Computed values

monoclinic sodium lithium neptunium selenide Na3LiNp2Se6 in C2/m
functional: r2SCAN+rVV10 shifted to the HSE06 gap
calculated onset above band gap: 0.08 eV
onset of direct absorption at 10 per μm: 2.86 eV
direct absorption at 589 nm: 0.00 per μm
efficiency of an ideal solar cell 0.5 μm thick by direct absorption: 16.3 %

ReBrCl3 in C2/m
functional: r2SCAN+rVV10 shifted to the HSE06 gap
calculated onset above band gap: 0.20 eV
onset of direct absorption at 10 per μm: 2.60 eV
direct absorption at 589 nm: 0.00 per μm
efficiency of an ideal solar cell 0.5 μm thick by direct absorption: 12.6 %